We ran LDA on wurtzite AlN with Zn on 8.33% of the cation sites and Hf on 8.33% of the cation sites ((0001) film at +2% biaxial strain, one quasi-random Al40Zn4Hf4N48 cell, single domain) (remark: not checked against measurements) and found that its piezoelectric coefficient e33 is 2.45 C m⁻², its piezoelectric coefficient e31 is -0.62 C m⁻², its piezoelectric coefficient e15 is -0.22 C m⁻² and its piezoelectric stress constant e31,f of a clamped thin film is -1.78 C m⁻².

When polar orthorhombic (Pca21) Hf0.5Zr0.5O2 with Ge on 3.12% of the cation sites and uncompensated vacancies on 3.12% of the O sites (stress-free, one quasi-random Zr16Hf15GeO62 cell, single domain, axis 1 the long one and 3 along the polarization as counted from fluorite) is calculated with r²SCAN+rVV10 (remark: not checked against measurements), the elastic stiffness constant C11 is 361 GPa, the elastic stiffness constant C22 is 364 GPa, the elastic stiffness constant C33 is 352 GPa, the elastic stiffness constant C23 is 120 GPa, the elastic stiffness constant C13 is 108 GPa and the elastic stiffness constant C12 is 141 GPa.

We ran B2GP-PLYP-D3(BJ)//ωB97X-D3(BJ) on the loss of H⁻ from ReO3H on gas-phase electron attachment to leave neutral ReO3 (remark: not checked against measurements) and found that its reaction threshold energy from thermochemistry at 0 K is 2.97 eV.

When an extra Rh atom in amorphous Cu50Ta50 (relaxed from the largest voids, mean over sites) is calculated with PBEsol on r²SCAN geometries (remark: not checked against measurements; a learned potential made the glass), the solution energy relative to bulk Rh is -0.37 eV and the solution energy at the saddle point of the lowest-barrier hop, relative to bulk Rh is 0.87 eV.

When the reaction Si(CH3)(N(C(CH3)(NCH3))(CH3))* → Me-amd* + SiCH3* on Ni(111) (Me-amd: N,N'-dimethylacetamidinate) is calculated with rev-vdW-DF2 (remark: this method missed its lab check), the activation energy (Ea) relative to the adsorbed reactant state is 0.21 eV.

We ran PBEsol on r²SCAN+rVV10 geometries on Hf in place of Al at the 180° domain wall on (21-30) in wurtzite AlN (an IDB* with a kink every 2½ cells, whose step moves those kinks, at +4% biaxial strain across the polar axis, charge +1, one defect per 83 Å² of wall) (remark: not checked against measurements; uncorrected for its images' field, which can attract the wall) and found that its Ea for the wall step through the defect, easier direction is 0.379 eV, its energy barrier for the domain wall to step through the defect in the harder direction is 0.383 eV, its overall migration barrier of the domain wall past the defect in the easier direction is 0.721 eV and its Ea for domain-wall motion past the defect (overall, hard direction) is 0.734 eV.

When a neutral Be atom interacting with a neutral Mn atom in vacuum (lowest electronic state found, classical scattering, repulsive part of the potential, vs. center-of-mass energy) is calculated with scalar-relativistic PBE0 (remark: not checked against measurements), the cross section for momentum transfer at an energy of 100 eV is 1.67 Å², the cross section for momentum transfer at an energy of 300 eV is 0.888 Å², the cross section for momentum transfer at an energy of 1000 eV is 0.366 Å² and the cross section for momentum transfer at an energy of 3000 eV is 0.143 Å².

When an H atom (neighbours In at 1.99 Å (which has 4 O), In at 2.00 Å (5 O); nearest O at 2.48 and 2.65 Å) at interstitial H (charge -1; as H on metal; nearest metals In at 2.0 Å, In at 2.0 Å, Zn at 2.4 Å, Zn at 2.9 Å and In at 3.1 Å) in low-density a-InGaZnO4 (ρ = 5.53 g/cm³) is calculated with HSE06 on r²SCAN geometries (remark: such values missed their lab check, which had only other elements; a learned potential made the glass; usually not the lowest form at this charge), the C_Q (e²qQ/h) of ²H is 0.029 MHz and the η (EFG) is 0.83.

We ran PBE0-D3(BJ)//ωB97X-D3(BJ) on the gas-phase dissociative electron attachment e⁻ + MgH(OH) → Mg(OH) + H⁻ (remark: not checked against measurements) and found that its reaction threshold energy from thermochemistry at 0 K is 2.20 eV.

When gaseous MoOCl (name: chlorooxomolybdenum) is calculated with ωB97M-V//ωB97X-D3(BJ) (remark: not checked against measurements), the vertical ionization potential is 8.44 eV, the first adiabatic ionization energy is 8.26 eV and the vertical EA is 1.47 eV.

When a neutral S atom interacting with a neutral Xe atom in vacuum (lowest electronic state found, relative to the separated-atom limit) is calculated with scalar-relativistic r²SCAN (remark: not checked against measurements), the pair potential V(r) at r = 2 Å is 2.171 eV, the pair potential V(r) at r = 2.2 Å is 0.873 eV, the pair potential V(r) at r = 2.4 Å is 0.594 eV, the pair potential V(r) at r = 2.6 Å is 0.580 eV, the pair potential V(r) at r = 2.8 Å is 0.241 eV and the pair potential V(r) at r = 3 Å is 0.080 eV.

We ran RPBE//rev-vdW-DF2 on CH3N(CH2)CH3/Al3Sc(111) with mixed Al/Sc termination (remark: the same calculation in rev-vdW-DF2 missed its lab check) and found that its formation energy w.r.t. CH4(g) + NH3(g) + H2(g) is 3.47 eV.